First-principles data

Q: What does DFT-r2SCAN give for HMgPRa (space group P3m1, No. 156)?
A: The electron effective mass in the ab plane is 0.37 m0 and the m_e* along c is 0.63 m0.

Q: What does r2SCAN+rVV10 give for K2AlBr5 (space group I4mm)?
A: The electron effective mass in the ab plane is 0.45 m0 and the m_e* along c is 0.62 m0.

Task: estimate the r2SCAN+U+rVV10 result for K2LiVBr6 (potassium lithium vanadium bromide) (space group C2/m, No. 12).
Answer: conduction-band effective mass along b 3.3 m0 and effective mass of electrons along the crystallographic a axis 10 m0

Task: estimate the DFT-r2SCAN result for Fr2Na3H5 (francium sodium hydride) (space group C2/m, No. 12).
Answer: conduction-band effective mass along b 0.46 m0, electron effective mass m_e* at 10° from c 0.54 m0 and electron mass in a direction 10° away from the perpendicular to the b–c plane 0.69 m0

Task: estimate the r2SCAN+U result for CeKO6VW (space group Cm, No. 8).
Answer: conduction-band effective mass along b 0.96 m0 and m_e* along c 1.3 m0

Task: estimate the DFT-r2SCAN result for HgK2O6Se2 (space group R-3m, No. 166).
Answer: electron effective mass in the ab plane 0.42 m0 and m_e* along c 1.2 m0

Q: What does r2SCAN+rVV10 give for La[B(OH)4](SO4)·H2O (space group P-1, No. 2)?
A: The conduction-band effective mass along b is 35 m0.

Task: estimate the r2SCAN+rVV10 result for Rb2ThS3 (rubidium thorium sulfide) (space group C2/m, No. 12).
Answer: electron mass in a direction 17° away from the perpendicular to the b–c plane 0.86 m0, conduction-band effective mass along b 0.94 m0 and electron effective mass m_e* at 17° from c 1.2 m0

Q: What does DFT-r2SCAN give for CuMg14ZnO16 (space group Pmmm)?
A: The effective mass of electrons along the crystallographic a axis is 1.4 m0 and the conduction-band effective mass along b is 8.7 m0.

Task: estimate the DFT-r2SCAN result for B3O9RbSr4 (space group Ama2, No. 40).
Answer: conduction-band effective mass along b 0.45 m0, effective mass of electrons along the crystallographic a axis 0.49 m0 and m_e* along c 0.56 m0

Task: estimate the r2SCAN+rVV10 result for TlPaCl5 (thallium protactinium chloride) (space group C2/c, No. 15).
Answer: electron effective mass m_e* at 2° from c 11 m0

Q: What does DFT-r2SCAN give for FrRhF4 (space group C2/c)?
A: The conduction-band effective mass along b is 2.0 m0 and the m_e* along c is 2.0 m0.

Task: estimate the r2SCAN+U+rVV10 result for Li2Mn2Cl7 (space group C2/m).
Answer: electron effective mass m_e* at 12° to [10−1] 0.69 m0, conduction-band effective mass along b 1.6 m0 and electron effective mass m_e* at 2° to [101] 2.9 m0

Task: estimate the DFT-r2SCAN result for CaAl2S4 (calcium thioaluminate) (space group Cccm, No. 66).
Answer: conduction-band effective mass along b 0.59 m0, effective mass of electrons along the crystallographic a axis 0.61 m0 and m_e* along c 2.2 m0

Q: What does DFT-r2SCAN give for La2O10RbTaTi2 (space group P4mm, No. 99)?
A: The electron effective mass in the ab plane is 0.48 m0.

Task: estimate the r2SCAN+U result for Ba3TiMo2O9 (barium titanium molybdenum oxide) (space group C2, No. 5).
Answer: electron effective mass along [101] 2.1 m0, electron effective mass m_e* at 19° to [10−1] 7.8 m0 and conduction-band effective mass along b 12 m0